formula  symmetry  system  method  remark  Bader charge of Te (on the site nearest the fault plane) [e]  distance from Te to its nearest atom (on the site nearest the fault plane) [Å]  Bader charge of Te (far from the fault) [e]  distance from Te to its nearest atom (far from the fault) [Å]  relaxation volume (far from the fault) [Å³]
SiC  F$\bar{4}$3m  substitutional Te solute on the Si site at a coherent (111) twin boundary, rotation-type twin, total supercell charge 0  r²SCAN  the charge may not stay on the guest  1.23  2.091  1.54  2.056  8.2